At the DFT-r2SCAN level, Br trapped at a vacancy in Ir [Fm-3m] (Br next to 12 Ir) shows a shortest Br-Ir interatomic distance of 2.51 Å and an off-center displacement of Br from the vacancy at the nearest ideal Ir site of 0.29 Å.